ordered SrZnGe₀.₅Sn₀.₅ (No. 187) by MACE-MPA-0 (machine-learned potential) (remark: without LO-TO splitting) => highest optical phonon frequency at Γ 195 cm-1